- the reactant complex of the gas-phase protolysis WO2Cl2 + HN(CH3)2 → WO2(N(CH3)2)Cl + HCl, singlet: ωB97X-D3(BJ) W-Cl distance (bond that the reaction breaks) 2.36 Å, W-Cl Mayer bond order (bond that the reaction breaks) 0.90, H-N distance (bond that the reaction breaks) 1.02 Å, H-N Mayer bond order (bond that the reaction breaks) 0.94, W-N distance (bond that the reaction forms) 2.27 Å, W-N Mayer bond order (bond that the reaction forms) 0.47